Calculated properties

O1-NiO2 (space group P-3m1), neutral F interstitial, 27-atom cell, Ni-rich by DFT-LDA (remark: doubtful: it includes the strain energy of another functional's geometry) -> formation energy 0.93 eV
ordered Na0.5Li0.5TaO3 (space group R3, No. 146), V_Na^× center, 40-atom cell, chemical potentials of the pure elements by DFT-LDA (remark: doubtful: it includes the strain energy of another functional's geometry) -> formation energy 5.60 eV
MoW2Si6 (space group Fmmm, No. 69), Si_W^× center, 27-atom cell, chemical potentials of the pure elements by DFT (PBEsol) -> formation energy 4.48 eV
TiNb2TaSi4 (space group Pmm2), neutral Si-on-Ti antisite, 32-atom cell, from the pure elements by DFT (PBE) (remark: doubtful: it includes the strain energy of another functional's geometry) -> formation energy 1.90 eV